Simulation summary

With PBEsol, we obtain for Co3CuAl4 (P2/m) (+2.4% uniaxial strain along [001]) a density of states within about 0.2 eV of the Fermi energy of 0.556 states/eV per atom, an energy relative to the unstrained structure of 4.945 meV per atom and a σ (uniaxial, tension positive) of 5.713 GPa.